Simulation summary

PBEsol ΔSCF on r2SCAN+rVV10 geometries run on Si(100)-(2×1), with one Cl on each dimer atom, surface Si atom (bonded to Cl and Si, and to 2 F of the adsorbate; level with the adsorbate-free surface's top heavy atom) beside reacted NF3 (split into N (on Si) and 3 × F (on Si)), coverage 0.85 per nm² (remark: other products may be lower) finished: Si 2p3/2 XPS binding energy referred to the vacuum level of the surface before adsorption and calibrated to a single measured peak = 107.95 eV, silicon 2p3/2 core-electron binding energy shift (ΔCEBE) from the same level in the substrate = 2.94 eV
PBEsol ΔSCF on r2SCAN+rVV10 geometries run on (0001) surface of β-Si3N4 with NH2 and NH coverages of 6.0 and 6.0 nm⁻², Si atom (in C4H12NSi; bonded to 2 H and N, and to N of the surface) of the adsorbed product of the step N-H* + SiH2(NHtBu)2 → N-SiH2(NHtBu)* + tBuNH2, at a coverage of 0.67/nm² (remark: its lab check passed, but had no case like this; the product may have lower forms) finished: Si 2p3/2 XPS binding energy referred to the vacuum level of the surface before adsorption and calibrated to a single measured peak = 105.03 eV, silicon 2p3/2 core-electron binding energy shift (ΔCEBE) from the same level in the substrate = 0.48 eV
PBEsol ΔSCF on r2SCAN+rVV10 geometries run on CH3-capped (101) facet of SiO2 in the α-cristobalite phase with 4.9 Si–CH3 bonds per nm², surface Si atom (bonded to 3 O, and to O of the adsorbate; 2.3 Å below the adsorbate-free surface's top heavy atom) beside reacted N2O (turned into CH3N2O (with CH3 from the slab, on Si)), at a coverage of 0.61/nm² (remark: its lab check passed, but had no case like this; other products may be lower) finished: Si 2p3/2 XPS binding energy referred to the vacuum level of the surface before adsorption and calibrated to a single measured peak = 107.31 eV, silicon 2p3/2 core-electron binding energy shift (ΔCEBE) from the same level in the substrate = 0.09 eV
PBEsol ΔSCF on r2SCAN+rVV10 geometries run on CoSi2(111) (bare, Si-Co-Si termination), surface Si atom (bonded to 3 Co and 2 Si, and to Al of the adsorbate; level with the adsorbate-free surface's top heavy atom; one of 3 alike) beside reacted AlEt3 (split into C2H5Al (on Co and Si) and 2 × C2H5 (on Si)), at a coverage of 0.91/nm² (remark: its lab check passed, but had no case like this; other products may be lower) finished: Si 2p3/2 core-level binding energy (CLBE, Fermi-level reference, aligned to one measured peak) = 98.95 eV, silicon 2p3/2 core-electron binding energy shift (ΔCEBE) from the same level in the substrate = -0.63 eV
RPBE ΔSCF on r2SCAN+rVV10 geometries run on NiSi(010) (clean surface, Pnma indexing, b = shortest axis), surface Si atom (bonded to 4 Ni and Si, and to F of the adsorbate; 0.1 Å above the adsorbate-free surface's top heavy atom) beside reacted SiF4 (split into F3Si (on Si) and F (on Si)), at a coverage of 0.89/nm² (remark: its lab check passed, but had no case like this; the thin slab distorts; the surface is metastable, as it has a lower form; other products may be lower) finished: Si 2p3/2 core-level binding energy (CLBE, Fermi-level reference, aligned to one measured peak) = 100.12 eV, silicon 2p3/2 core-electron binding energy shift (ΔCEBE) from the same level in the substrate = 0.44 eV
PBEsol ΔSCF on r2SCAN+rVV10 geometries run on pristine NiAl(110), Si atom (bonded to H and 3 N) of intact adsorbed SiH(NMe2)3, at a coverage of 1.08/nm² (remark: its lab check passed, but had no case like this; at best metastable, as a reacted form is lower; the hole is probably overscreened in this small cell) finished: Si 2p3/2 core-level binding energy (CLBE, Fermi-level reference, aligned to one measured peak) = 102.05 eV
r2SCAN ΔSCF on r2SCAN+rVV10 geometries run on clean (001)-oriented C54 TiSi2 surface, Si atom (in Cl2Si2; bonded to Cl and Si, and to 2 Si and 2 Ti of the surface; one of 2 alike) of reacted Si2Cl6 (split into Cl2Si2 (on Si and Ti), 3 × Cl (on Ti) and Cl (on Si and Ti)), at a coverage of 0.64/nm² (remark: its lab check passed, but had no case like this; the thin slab distorts; the surface is metastable, as it has a lower form; other products may be lower) finished: Si 2p3/2 core-level binding energy (CLBE, Fermi-level reference, aligned to one measured peak) = 99.78 eV, silicon 2p3/2 core-electron binding energy shift (ΔCEBE) from the same level in the substrate = 0.81 eV, Si 2p3/2 CLS in the initial-state approximation, relative to the substrate peak = 0.78 eV, final-state component of the Si 2p3/2 CLS (referenced to the substrate line) = 0.03 eV
r2SCAN ΔSCF on r2SCAN+rVV10 geometries run on bare Ru(0001) surface, Si atom (in C2H6ClSi; bonded to 2 C and Cl, and to 2 Ru of the surface) of reacted SiMe2Cl2 (split into C2H6ClSi (on Ru) and Cl (on Ru)), at a coverage of 0.99/nm² (remark: its lab check passed, but had no case like this; other products may be lower) finished: Si 2p3/2 core-level binding energy (CLBE, Fermi-level reference, aligned to one measured peak) = 100.15 eV
PBEsol ΔSCF on r2SCAN+rVV10 geometries run on amorphous HfO2 with 6.7 OH groups/nm², Si atom (bonded to N and 3 C) of intact adsorbed trimethyl(pyrrolidino)silane, at a coverage of 0.84/nm² (remark: its lab check passed, but had no case like this; one small patch, and a learned potential made the glass) finished: Si 2p3/2 XPS binding energy referred to the vacuum level of the surface before adsorption and calibrated to a single measured peak = 105.29 eV
r2SCAN ΔSCF on r2SCAN+rVV10 geometries run on gaseous silylene (SiH2), Si atom (bonded to 2 H), in the isolated-molecule limit finished: Si 2p3/2 ionization potential (IP, relative to vacuum, aligned to one experimental line) = 108.28 eV, Si 2p3/2 XPS peak shift in binding energy, referenced to Si with 4 bonded H neighbours in SiH4 vapour = 1.19 eV, initial-state Si 2p3/2 chemical shift referenced to Si bonded to 4 H atoms in the free SiH4 molecule = 0.78 eV, Si 2p3/2 core-level shift minus its initial-state part, relative to Si bonded to 4 H in gas-phase SiH4 = 0.41 eV
r2SCAN ΔSCF on r2SCAN+rVV10 geometries run on Ir(111)-(2×2) with 0.25 ML of O in fcc sites, Si atom (in CH3Cl2Si; bonded to C and 2 Cl, and to O of the surface) of reacted SiMeCl3 (split into CH3Cl2Si (on Ir and O) and Cl (on Ir)), at a coverage of 0.98/nm² (remark: its lab check passed, but had no case like this; other products may be lower) finished: Si 2p3/2 core-level binding energy (CLBE, Fermi-level reference, aligned to one measured peak) = 101.39 eV
HSE06 ΔSCF on r2SCAN+rVV10 geometries run on Al2O3 (amorphous, 7.2 surface F per nm²), Si atom (bonded to 3 H and N) of intact adsorbed SiH3(NiPr2), at a coverage of 0.90/nm² (remark: its lab check passed, but had no case like this; one small patch, and a learned potential made the glass; the surface is metastable, as it has a lower form; a bond of the surface opens) finished: Si 2p3/2 XPS binding energy referred to the vacuum level of the surface before adsorption and calibrated to a single measured peak = 107.87 eV
PBEsol ΔSCF on r2SCAN+rVV10 geometries run on bare Mo(110) surface, Si atom (in C4H12NSi; bonded to N and 2 C, and to 2 Mo of the surface) of reacted SiMe3(NMe2) (split into C4H12NSi (on Mo) and CH3 (on Mo)), at a coverage of 0.89/nm² (remark: its lab check passed, but had no case like this; other products may be lower) finished: Si 2p3/2 core-level binding energy (CLBE, Fermi-level reference, aligned to one measured peak) = 100.35 eV